orthorhombic Al2BiLaO6 [Imm2, no. 44], -3% uniaxial deformation along [100] by LDA → cell volume per atom 10 Å^3/atom
cubic indium digermanate by HSE06+BSE → n(589 nm) with excitonic effects 2.051
orthorhombic VCuAuAgTe4 [P222, no. 16] by HSE06 → calculated VBM–CBM gap 1.1 eV
cubic Fe5Hf [F-43m, no. 216], +3.6% uniaxial deformation along [110] by PBEsol+DMFT → max. long-lived d moment (PM state) 2.537 Bohr magnetons, largest instantaneous d-shell magnetic moment 2.771 Bohr magnetons